Computed values

Cu(H$_2$PO$_2$)$_2$ (Pbca) was studied in r2SCAN+rVV10, where its density of states effective mass of holes equals 12 mₑ, its 300 K effective density of valence-band states N$_V$ equals 1.1e+21 cm⁻³ and its energy separation to the next valence band of the same spin equals 0.00 eV.
C$_4$H$_8$AgNO$_2$S (P2$_1$2$_1$2$_1$) was studied in r2SCAN+rVV10, where its density of states effective mass of holes equals 3.4 mₑ, its 300 K effective density of valence-band states N$_V$ equals 1.6e+20 cm⁻³ and its splitting of the top two valence bands equals 0.00 eV.
Sn3S4 (C2/m) was studied in r2SCAN+rVV10, where its density of states effective mass of holes equals 0.52 mₑ, its 300 K effective density of valence-band states N$_V$ equals 9.4e+18 cm⁻³ and its splitting of the top two valence bands equals 0.64 eV.
Zr2TiS6 (C2/m) was studied in r2SCAN+rVV10, where its density of states effective mass of holes equals 2.8 mₑ, its 300 K effective density of valence-band states N$_V$ equals 1.2e+20 cm⁻³ and its splitting of the top two valence bands equals 0.04 eV.
C$_8$H$_{22}$I$_6$N$_2$Pb (P2$_1$/c) was studied in r2SCAN+rVV10, where its density of states effective mass of holes equals 1.0 mₑ, its 300 K effective density of valence-band states N$_V$ equals 2.6e+19 cm⁻³ and its splitting of the top two valence bands equals 0.31 eV.
Within r2SCAN+rVV10, NaSCN·2H$_2$O (P-1) is found to have a density of states effective mass of holes of 7.0 mₑ, a 300 K effective density of valence-band states N$_V$ of 4.6e+20 cm⁻³ and a splitting of the top two valence bands of 0.08 eV.
alpha-HfNI was studied in r2SCAN+rVV10, where its density of states effective mass of holes equals 0.66 mₑ, its 300 K effective density of valence-band states N$_V$ equals 1.4e+19 cm⁻³ and its splitting of the top two valence bands equals 0.19 eV.
Within r2SCAN+rVV10, Sm$_2$(Se$_2$O$_5$)$_2$(SeO$_3$) (P2$_1$/c) is found to have a density of states effective mass of holes of 4.1 mₑ, a 300 K effective density of valence-band states N$_V$ of 2.1e+20 cm⁻³ and a splitting of the top two valence bands of 0.00 eV.
Within r2SCAN+U+rVV10, Ti$_3$OCl$_7$ (Cm) is found to have a density of states effective mass of holes of 12 mₑ, a 300 K effective density of valence-band states N$_V$ of 1.1e+21 cm⁻³ and an energy separation to the next valence band of the same spin of 0.13 eV.
LaSb3Te6 (P21/m) was studied in r2SCAN+rVV10, where its density of states effective mass of holes equals 0.93 mₑ, its 300 K effective density of valence-band states N$_V$ equals 2.3e+19 cm⁻³ and its splitting of the top two valence bands equals 0.11 eV.
Within r2SCAN+rVV10, Bi$_2$AlSe$_2$BrCl$_4$ (P-1) is found to have a density of states effective mass of holes of 1.7 mₑ, a 300 K effective density of valence-band states N$_V$ of 5.5e+19 cm⁻³ and a splitting of the top two valence bands of 0.59 eV.
Sb$_3$AsSe$_6$ (P2$_1$/m) was studied in r2SCAN+rVV10, where its density of states effective mass of holes equals 1.0 mₑ, its 300 K effective density of valence-band states N$_V$ equals 2.6e+19 cm⁻³ and its splitting of the top two valence bands equals 0.22 eV.
Within r2SCAN+rVV10, ScSI (Pmmn) is found to have a density of states effective mass of holes of 0.63 mₑ, a 300 K effective density of valence-band states N$_V$ of 1.3e+19 cm⁻³ and a splitting of the top two valence bands of 0.27 eV.
Within r2SCAN+rVV10, In$_2$GaF$_5$ (C2/c) is found to have a density of states effective mass of holes of 3.3 mₑ, a 300 K effective density of valence-band states N$_V$ of 1.5e+20 cm⁻³ and a splitting of the top two valence bands of 0.19 eV.
Within r2SCAN+rVV10, CrPSeS$_3$ (C2/m) is found to have a density of states effective mass of holes of 6.1 mₑ, a 300 K effective density of valence-band states N$_V$ of 3.8e+20 cm⁻³ and an energy separation to the next valence band of the same spin of 0.00 eV.
Within r2SCAN+rVV10, C4H3CuI2N2 (P21/c) is found to have a density of states effective mass of holes of 5.3 mₑ, a 300 K effective density of valence-band states N$_V$ of 3.1e+20 cm⁻³ and a splitting of the top two valence bands of 0.00 eV.